DFT results

At the DFT (PBEsol) level, NiPdGe2 [Pmn21] (-2.4% biaxial strain in the (001) plane) shows a DOS near EF (about ±0.2 eV) of 0.329 states/eV per atom, an energy difference ΔE with respect to the unstrained lattice of 11.25 meV per atom and an average in-plane stress (tensile positive) of -5.051 GPa.
According to DFT-LDA, Se [P3121] (+3% biaxial strain in the (0001) plane) has a calculated bandgap of 0.47 eV. In the lab, unstrained Se (P3121) shows a band gap of 1.86 eV.
According to vdW-DF-cx, TiTa2NbO8 [Cmmm] has a DOS near EF (about ±0.4 eV) of 0.551 states/eV per atom.
At the SevenNet-l3i5 (machine-learned potential) level, ordered Zr0.75Hf0.25O2 [I-42m] shows a formation enthalpy of -3.35 eV per atom.
At the optB86b-vdW level, ordered TlGaSe0.5Te1.5 [Fmm2] (+0.75% uniaxial strain along [100]) shows a calculated minimum direct band gap of 0.328 eV.
At the GFN1-xTB (tight binding) level, TiO2 [P3121] (+1.5% uniaxial strain along [0001], other dimensions held) shows a calculated bandgap of 3.10 eV. Experiment gives unstrained TiO2 (phase not stated) a band gap of 3.2 eV.
According to DFT (PBE), MnFePd6 [Fm-3m] (on the lattice of MnFeNi6) has a DOS near EF (about ±0.2 eV) of 0.754 states/eV per atom, a spin polarization ratio near the Fermi energy of -2.12 % and a maximum local spin moment of 3.255 μB.
According to DFT (PBE), CsCl-type SiRu [Pm-3m] (remark: without LO-TO splitting) has a maximum zone-center phonon frequency (no LO-TO splitting) of 221 cm-1.
According to DFT (PBE), ZnBeS2 [P3m1] has a directionally averaged hole effective mass (harmonic mean) of 0.563 m_e, a GH of 43.06 GPa, a polycrystalline Young's modulus (Hill) of 109.2 GPa, a second-order elastic constant C11 of 133.2 GPa and a second-order elastic constant C12 of 51.06 GPa.
At the DFT (PBEsol) level, a sheet of HfTe2 shows a work function Φ of 4.76 eV.
At the DFT (PBEsol) level, Ga2PdLi [Fm-3m] (+0.8% biaxial strain in the (001) plane) (remark: without LO-TO splitting) shows a maximum zone-center phonon frequency (no LO-TO splitting) of 367 cm-1.
At the DFT (PBE) level, HfMg2GeO6 [R3] shows a calculated bandgap of 4.00 eV.
At the GLLB-SC level, CdZnTe2 [P3m1] (-0.8% uniaxial strain along [1-100]) shows an effective mass of electrons of 0.10 m_e.
At the Stillinger-Weber (force field) level, Zn2CdSSe2 [Cm] (+1% uniaxial strain along [100]) shows an atomic volume of 23.5 A^3/atom.
At the optB88-vdW level, bcc Ta shows a bulk elastic modulus of 197 GPa. When Ta (Im-3m) is measured, the bulk modulus is 196.1 GPa (300 K, from single-crystal elastic constants).
At the PET-OMat-S (machine-learned potential) level, L10 PdFe [P4/mmm] (at 10 GPa) shows a lowest zone-center optical phonon frequency (negative if imaginary) of 204.5 cm-1.